Simulation summary

At the transition-state theory on rev-vdW-DF2//r2SCAN+rVV10 level, the reaction [C6H6N]* + ZnEt2 → Et* + [C6H6N]ZnEt (ZnEt2 = diethylzinc) at a full inhibitor layer of aniline (bound by aniline + OH* → C6H6N* + H2O; 4.2 per nm²), less one molecule per cell, on a-HfO2 (6.7 OH/nm²) (lateral cell area 1.19 nm², under 10 Pa of gas) (remark: not checked against measurements; no saddle was found; one patch of a glass that a learned potential made; the products lie above the transition state; with estimated vibrations) shows a log10 of the net turnover frequency in s⁻¹ at 150 °C, neglecting competing reactions of -10.4, a log10 of the net turnover frequency in s⁻¹ at 250 °C, neglecting competing reactions of -7.6 and a log10 of the net turnover frequency in s⁻¹ at 350 °C, neglecting competing reactions of -5.8. At the r2SCAN+rVV10 level, the reaction Si-H* + RuO4 → Si-(RuO4·H)* on α-cristobalite SiO2(101) with 4.9 Si-H per nm² (1.63 nm² cell) (remark: not checked against measurements) shows an E(adsorbed products) − E(separated reactants) of -3.21 eV. According to transition-state theory on rev-vdW-DF2//r2SCAN+rVV10, the reaction [C4H9S]* + ZnEt2 → Et* + [C4H9S]ZnEt (ZnEt2 = diethylzinc) at a full inhibitor layer of butanethiol (bound by BuSH → C4H9S* + ½ H2; 5.6 per nm²) on bare TiN(100) (1.78 nm² cell, gas at 10 Pa) (remark: not checked against measurements; from a constrained structure, not a true saddle; in the adsorbed product the ligand only bridges to the surface; the products lie above the transition state; the reference layer relaxed to a lower form; the top may be a constrained point on the way into the layer; with estimated vibrations) has a log10(k_rev/s⁻¹) at 250 °C of 11.2. At the HSE06-D3(BJ)//r2SCAN+rVV10 level, the reaction Mo(CO)6 → Mo(CO)5* + CO on hydroxylated rutile SnO2(110), with 4.7 terminal OH and 4.7 bridging OH per nm² (1.29 nm² cell) (remark: not checked against measurements; sensitive to the slab's thickness) shows an E(adsorbed products) − E(separated reactants) of 0.39 eV and an energy of the separated products relative to the separated reactants of 0.33 eV. At the optB88-vdW//r2SCAN+rVV10 level, the reaction MoCl5 → MoCl4* + Cl* on amorphous Al2O3 with 7.2 F per nm² (1.11 nm² cell) (remark: r2SCAN+rVV10 missed its lab check on barriers; includes a rearrangement of the surface; one patch of a glass that a learned potential made; the adsorbed molecule has a nearly broken bond; the saddle may be that of another motion; the slab has a lower form) shows a transition-state energy relative to the adsorbed state of 1.41 eV. According to transition-state theory on rev-vdW-DF2//r2SCAN+rVV10, tricarbonyl(trimethylenemethane)ruthenium adsorbed on a full inhibitor layer of CF3C2H4SH (bound by CF3C2H4SH → C3H4SF3* + ½ H2; 5.7 per nm²), less one molecule per cell, on Ru (0001), bare (lateral cell area 1.57 nm², under 10 Pa of gas) (remark: not checked against measurements; the reference layer relaxed to a lower form; with estimated vibrations) has a common logarithm of the fraction of sites occupied by the intact molecule at equilibrium at 250 °C, disregarding reactions of -8.8. According to transition-state theory on r2SCAN+rVV10, the reaction HfCp(NMe2)3 → C11H22HfN3* + H* (by C-H scission; HfCp(NMe2)3 = (cyclopentadienyl)tris(dimethylamido)hafnium) at a full inhibitor layer of hexanethiol (bound by HexSH → C6H13S* + ½ H2; 6.1 per nm²) on W (110), bare (lateral cell area 1.48 nm², under 10 Pa of gas) (remark: not checked against measurements; from a constrained structure, not a true saddle; other bonds change too; the inhibitors move aside, over an unknown barrier; with estimated vibrations) has a base-10 logarithm of the unimolecular rate constant from the adsorbed state in s⁻¹ at 250 °C of -100.8. According to rev-vdW-DF2//r2SCAN+rVV10, the reaction Si2Cl6 → Si2Cl5* + Cl* at a full inhibitor layer of aniline (bound by aniline → C6H6N* + ½ H2; 5.4 per nm²), less one molecule per cell, on Cu (111), bare (in-plane cell area 1.48 nm²) (remark: not checked against measurements; an unconfirmed saddle; the inhibitors move aside, over an unknown barrier) has an apparent activation energy relative to the separated reactants of 2.06 eV, a transition-state energy relative to the adsorbed state of 2.37 eV and an E_TS(inhibited) − E_TS(uninhibited), each at its best site of 1.80 eV. At the optB88-vdW//r2SCAN+rVV10 level, the reaction MoOCl4 → MoOCl4 (which only trades Cl with the surface, and is left with no bond to it) on Cl/Si(100)-(2×1) at one Cl per dimer atom (in-plane cell area 1.18 nm²) (remark: r2SCAN+rVV10 missed its lab check on barriers; the saddle covers only part of the step) shows a transition-state energy relative to the adsorbed state of 0.97 eV and an apparent activation energy relative to the separated reactants of 0.38 eV. At the rev-vdW-DF2//r2SCAN+rVV10 level, the reaction Cl* + PH2(tBu) → PH(tBu)* + HCl (PH2(tBu) = (tert-butyl)phosphine) on Si0.5Ge0.5(100)-(2×1), with one Cl on each dimer atom (1.22 nm² cell) (remark: not checked against measurements; one random arrangement of the alloy) shows an energy of the separated products relative to the separated reactants of 0.09 eV. At the transition-state theory on optB88-vdW//r2SCAN+rVV10 (no better than guessing on published processes) level, the initial uptake of HfCl4 with no inhibitor on Si0.5Ge0.5(100), with OH on each dimer's Si and H on its Ge, on alternate sides of the row versus amorphous SiO2 with 4.1 OH per nm² (precursor supplied at 10 Pa) (remark: r2SCAN+rVV10 missed its lab check on sticking probabilities; first steps on ideal surfaces, not a film's selectivity; one patch of a glass that a learned potential made; the slab has a lower form; this approach missed its lab check on selectivity) shows a log10 uptake-rate ratio, hydroxylated SiGe vs. SiO2, at 150 °C of 0.0, a log10 uptake-rate ratio, hydroxylated SiGe vs. SiO2, at 250 °C of 0.0 and a log10 uptake-rate ratio, hydroxylated SiGe vs. SiO2, at 350 °C of -0.2. According to r2SCAN+rVV10, bis(tert-butylimido)bis(dimethylamido)molybdenum adsorbed on wz-CoO(0001) with 5.7 bridging OH nm⁻², as a model of the native oxide on cobalt (in-plane cell area 1.40 nm²) has a shortest adsorbate–surface Mo–O distance (Mo of the adsorbate, O of the surface) of 2.28 Å, a shortest adsorbate–surface N–Co distance (N of the adsorbate, Co of the surface) of 2.12 Å, a shortest adsorbate–surface N–H distance (N of the adsorbate, H of the surface) of 2.00 Å, a largest Mo-N bond stretch on adsorption of 9 % and a net charge of the adsorbed molecule by Bader charge analysis of 0.06 e. According to transition-state theory on r2SCAN+rVV10, H2 adsorbed on amorphous MoO3 with 4.1 OH per nm² (a model of molybdenum's native oxide), carrying the product of O-H* + Mo(NtBu)2(NMe2)2 → O-Mo(NtBu)2(NMe2)* + HNMe2 (in-plane cell area 1.46 nm²) (remark: not checked against measurements; one patch of a glass that a learned potential made) has an Arrhenius activation energy of molecular desorption at 250 °C of 0.01 eV, a log10 of the pre-exponential for desorption of the adsorbed molecule without reaction, in s⁻¹, at 250 °C of 13.0, a log10 of the molecular desorption rate constant in s⁻¹ at 150 °C of 12.9, a log10 of the molecular desorption rate constant in s⁻¹ at 250 °C of 12.9, a log10 of the molecular desorption rate constant in s⁻¹ at 350 °C of 12.9 and a log10 of the molecular desorption rate constant in s⁻¹ at 450 °C of 12.9. According to transition-state theory on optB88-vdW//r2SCAN+rVV10, H2 adsorbed on β-Si3N4(0001) with 6.0 OH and 6.0 NH per nm², carrying the product of O-H* + Ru(EtCp)(dmpd) → O-Ru(EtCp)* + Hdmpd (1.50 nm² cell, gas at 10 Pa) (remark: not checked against measurements; includes a rearrangement of the surface; the reference surface relaxed to a lower form; the slab has a lower form) has a common logarithm of the fraction of sites occupied by the intact molecule at equilibrium at 250 °C, disregarding reactions of -5.8. According to transition-state theory on ωB97M-V//r2SCAN+rVV10, the reaction Ru(tmm)(CO)3 → Ru(tmm)(CO)2* + CO (Ru(tmm)(CO)3 = tricarbonyl(trimethylenemethane)ruthenium) on hydrogen-terminated 4H-SiC(0001) surface with one H bonded to each topmost Si (lateral cell area 0.98 nm², under 10 Pa of gas) (remark: r2SCAN+rVV10 missed its lab check on sticking probabilities; on the hexagonally stacked one of this polytype's two terraces) has a log10 of the net turnover frequency in s⁻¹ at 150 °C, neglecting competing reactions of -19.3, a log10 of the net turnover frequency in s⁻¹ at 250 °C, neglecting competing reactions of -15.4, a log10 of the net turnover frequency in s⁻¹ at 350 °C, neglecting competing reactions of -12.7 and a log10 of the net turnover frequency in s⁻¹ at 450 °C, neglecting competing reactions of -10.7. According to transition-state theory on r2SCAN+rVV10, H2 adsorbed on AlN(0001), with NH2 on three in four of the top Al atoms and NH3 on the rest, carrying the product of N-H* + MoO2(acac)2 → N-MoO(OH)(acac)2* (lateral cell area 1.00 nm², under 10 Pa of gas) (remark: not checked against measurements; the polar slab has an unscreened field; the precursor's own reaction is doubtful; the reference surface relaxed to a lower form) has a common logarithm of the fraction of sites occupied by the intact molecule at equilibrium at 250 °C, disregarding reactions of -7.7. At the optB88-vdW//r2SCAN+rVV10 level, the reaction Mo(CO)6 → Mo(CO)5* + CO* at a full inhibitor layer of N,N-dimethylaniline (bound by PhNMe2 → C8H10N* + ½ H2; 2.0 per nm²), less one molecule per cell, on Mo (110), bare (in-plane cell area 1.54 nm²) (remark: not checked against measurements) shows an E(adsorbed products) − E(separated reactants) of -4.96 eV. At the r2SCAN+rVV10 level, the reaction Ru(acac)3 → Ru(acac)2* + acac* (Ru(acac)3 = tris(acetylacetonato)ruthenium) on pristine cubic TaN(100), distorted (in-plane cell area 1.54 nm²) (remark: this method missed its lab check on barriers; crowded by its periodic images; from a constrained structure, not a true saddle; the adsorbed molecule has a nearly broken bond; the ideal slab's distortion is peculiar to this cell) shows a transition-state energy relative to the adsorbed state of 0.75 eV. At the transition-state theory on r2SCAN+rVV10 (no better than guessing on published processes) level, the initial uptake of tetrakis(tert-butoxo)hafnium with no inhibitor on bare Cu(111) versus 4H-SiC(0001), with one OH on each top Si atom (precursor supplied at 10 Pa) (remark: this method missed its lab check on sticking probabilities; first steps on ideal surfaces, not a film's selectivity; the limits are for a further step that takes 1 s or no time; this approach missed its lab check on selectivity) shows a log₁₀ of uptake rate on Cu(111) over hydroxylated SiC (lower limit, 350 °C) of 4.1 and an upper-bound log₁₀ uptake-rate ratio, Cu(111)/hydroxylated SiC, at 350 °C of 7.8. At the transition-state theory on rev-vdW-DF2//r2SCAN+rVV10 level, bis(ethylcyclopentadienyl)ruthenium adsorbed on a full inhibitor layer of butylphosphonic acid (bound by BuPO3H2 → PC4H10O3* + ½ H2; 5.4 per nm²) on Co (0001), bare (lateral cell area 1.47 nm², under 10 Pa of gas) (remark: not checked against measurements; with estimated vibrations) shows a common logarithm of the fraction of sites occupied by the intact molecule at equilibrium at 250 °C, disregarding reactions of -11.0. According to transition-state theory on r2SCAN+rVV10, the reaction [C4H9S]* + Hf(NMe2)4 → NMe2* + [C4H9S]Hf(NMe2)3 (Hf(NMe2)4 = tetrakis(dimethylamido)hafnium) at a full inhibitor layer of butanethiol (bound by BuSH → C4H9S* + H*; 4.4 per nm²), less one molecule per cell, on bare (010) surface plane of NiSi (Pnma indexing, shortest cell edge along b) (lateral cell area 1.13 nm², under 10 Pa of gas) (remark: not checked against measurements; crowded by its periodic images; from a constrained structure, not a true saddle; the reference layer relaxed to a lower form; the slab has a lower form; with estimated vibrations) has an Arrhenius activation energy of the reaction from the adsorbed state at 250 °C of 1.83 eV, a log10(A / s⁻¹) for the reaction from the adsorbed state at 250 °C of 8.2 and a base-10 logarithm of the unimolecular rate constant from the adsorbed state in s⁻¹ at 250 °C of -9.4. According to r2SCAN+rVV10, the reaction MoOCl4 → MoCl4* + O* on bare NiAl(110) (0.92 nm² cell) (remark: this method missed its lab check on barriers; a higher saddle may lie on the way) has a transition-state energy relative to the adsorbed state of 0.26 eV and an apparent activation energy relative to the separated reactants of -2.97 eV.